Calculated properties

r²SCANh run on K2WO4 (space group C2/m), at 3 GPa finished: calculated band gap = 6.26 eV
DFT-PBE run on bcc In finished: density of states within about 0.2 eV of the Fermi level = 0.501 states/eV per atom, mean Fermi velocity = 13.89 10⁵ m/s, elastic constant C11 = 34.17 GPa, elastic constant C12 = 35.14 GPa, elastic constant C44 = 9.20 GPa